DFT results

Re2PtGa (#47) by DFT-r2SCAN (remark: doubtful: it includes the strain energy of another functional's geometry) => enthalpy of formation 0.13 eV/atom
BaWSb2 (I4/mmm) by SevenNet-l3i5 (machine-learned potential) => enthalpy of formation -0.27 eV/atom
YCoAgB2 (I-4m2) by PET-OMat-S (machine-learned potential) => enthalpy of formation -0.08 eV/atom
In3GaAs2Sb2 (#160) by vdW-DF-cx => enthalpy of formation -0.13 eV/atom